Calculated properties

When Cd substituting for Zn in ZnIn2 [I4/mcm] (12.5% Cd) is calculated with DFT-PBEsol, the volumetric strain based on volume per atom is 1.887 %.
When the (11-20) surface of Cd3SeTe2 [P3m1] (8.9 Å film) is calculated with DFT-HSE06, the ionization energy is 5.85 eV.
When the (110) surface of zirconium disilicide (ZrSi₂) [Fddd, no. 70] (t_film = 8.8 Å) is calculated with DFT-PBEsol, the density of states N(E) averaged over approximately EF ± 0.2 eV is 0.573 states/eV per atom.
When As_{Se} (site 2 of 3) in a sheet of antimony selenide (Sb₂Se₃) (5.56% As doping) is calculated with DFT (LDA), the work function Φ is 5.05 eV.
We ran DFT-PBEsol on the (10-10) surface of cesium calcium bromide (CsCaBr₃) [P6₃/mmc, no. 194] (t_film = 20.0 Å) and found that its surface formation energy is 0.07 J/m².
We ran PET-OMat-S (machine-learned potential) on Ta₂PbSiGe₄ [P-42m, no. 111] (remark: doubtful: the cell and its end members may not have kept one structure) and found that its ΔH_mix relative to Pb₃SiGe₄ (P-43m) and Ta₃SiGe₄ (P-43m) is -14.21 meV atom⁻¹.
We ran MEAM (force field) on Co3Pd2 [C2/m] and found that its VRH shear modulus G is 126.7 GPa, its VRH-averaged elastic modulus E is 330.1 GPa, its Poisson's ratio (Hill) is 0.303, its isotropic aggregate VP is 6.610 km/s, its vt (polycrystal) is 3.517 km/s and its Debye temperature (elastic) is 502.3 K.
When a two-dimensional structure of ordered Ge₀.₅Si₀.₅CrTe₃ [R3, no. 146] (3L) is calculated with PBE+D3(BJ), the energy of cleavage is 0.45 J/m².
When S_{I} in a sheet of cadmium iodide (CdI₂) (+1% in-plane biaxial strain, 4.17% S doping) is calculated with DFT-PBEsol, the electron affinity is 6.15 eV.
We ran DFT (LDA) on the (100) surface of GeSi3 [Fmm2] (7.8 Å film, hydrogen-capped) and found that its electron affinity is 3.39 eV.
When F_{O} (site 3 of 3) in ordered Mg₀.₈Zn₀.₂O [R-3m, no. 166] (1 of 20 replaced) is calculated with DFT-r2SCAN (remark: doubtful), the total magnetic moment per cell is 0.125 μ_B and the largest on-site spin moment is 0.008 μ_B.
When Sb₃GaS₄Te₂ [Cm, no. 8] is calculated with r²SCAN+D4, the ΔEf is -0.30 eV/atom.
When a two-dimensional structure of ordered Mo₀.₇₅W₀.₂₅Te₂ is calculated with revPBE (remark: doubtful: it includes the strain energy of another functional's geometry), the ΔE_mix vs. isostructural 2D MoTe₂ and 2D WTe₂ is -0.694 meV atom⁻¹.
We ran DFT-r2SCAN on the (11-20) surface of SnSi₂Ge₃ [P3m1, no. 156] (H-passivated thin film, t = 8.1 Å) and found that its electron affinity is 3.25 eV.
We ran PW91 on the (11-20) surface of Ge3Si [P3m1] (9.9 Å film, hydrogen-capped) and found that its theoretical energy band gap is 1.15 eV.
We ran SevenNet-0 (machine-learned potential) on V_{O}× (site 1 of 2) in ordered Ge₀.₅Si₀.₅O₂ [C222₁, no. 20] (24-atom supercell, referenced to the pure elements) and found that its E_f is 4.25 eV.